Calculated properties

Q: What does r²SCAN+rVV10//rev-vdW-DF2 give for the reaction Rh(EtCp)(cod)* → Rh(cod)* + (EtCp)* on Rh(211) precovered with 7.9 O per nm² (1.78 nm² cell, cod: 1,5-cyclooctadiene) (remark: the same calculation in rev-vdW-DF2 missed its lab check on clean surfaces' barriers; the slab's lower magnetic state isn't used)?
A: The transition-state energy relative to the adsorbed reactant is 0.96 eV.

Q: What does rev-vdW-DF2 give for the reaction HCOOH* → COOH* + H* on Mo(321) precovered with 1.8 acac per nm² (1.67 nm² cell, acac: acetylacetonate) (remark: this method missed its lab check on clean surfaces' barriers; the layer has a lower arrangement that the search missed)?
A: The transition-state energy relative to the adsorbed reactant is 0.23 eV and the reverse activation barrier from the separately adsorbed products is 1.06 eV.

Task: estimate the RPBE//rev-vdW-DF2 result for I loss from SiI3* to give SiI2* and I* on the Si-terminated (10-11) facet of hexagonal-phase MoSi2 (remark: the surface itself rearranges; an adsorbate has partly split; further bonds break past the saddle).
Answer: transition-state energy relative to the adsorbed reactant 0.06 eV

Q: What does optB88-vdW//rev-vdW-DF2 give for the reaction CH3CH(CH3)OH* → CH3CH(CH2)OH* + H* on Ru(0001) precovered with 2.5 acac per nm² (1.59 nm² cell, acac: acetylacetonate) (remark: the same calculation in rev-vdW-DF2 missed its lab check on clean surfaces' barriers)?
A: The transition-state energy relative to the adsorbed reactant is 0.98 eV.